{"compound": "cubic BAs", "space_group": "F-43m", "system": "(110) surface, 11.8 Å film", "method": "HSE06@PBE", "electron affinity [eV]": 4.5}
{"compound": "KCN(010) surface", "space_group": "#9", "system": "10.9 Å slab", "method": "hybrid DFT (HSE06)", "electron affinity [eV]": 0.5}
{"compound": "Rb2KAt3(11-20) surface", "space_group": "#164", "system": "7.8 Å slab", "method": "rev-vdW-DF2", "electron affinity [eV]": 2.5}
{"compound": "MgSc2SnO6", "system": "thin (10-10)-oriented layer, thickness ≈ 9 Å, indices referred to the ordered cell", "method": "SOGGA", "electron affinity [eV]": 4.0}
{"compound": "In2PAs(010) surface", "space_group": "#26", "system": "7.3 Å slab", "method": "DFT (r2SCAN)", "electron affinity [eV]": 3.9}
{"compound": "SrGe2I6", "system": "neutral Ge-on-I antisite (next to 1 Ge and 2 Sr) in a sheet, 27-atom host supercell", "method": "DFT-LDA", "electron affinity [eV]": 5.0}
{"compound": "CsCuS(100) surface", "space_group": "#63", "system": "10.5 Å slab", "method": "hybrid DFT (HSE06)", "electron affinity [eV]": 1.0}
{"compound": "CsBaIrH6(110) surface", "space_group": "#216", "system": "5.8 Å slab", "method": "DFT (PBEsol)", "electron affinity [eV]": 1.2}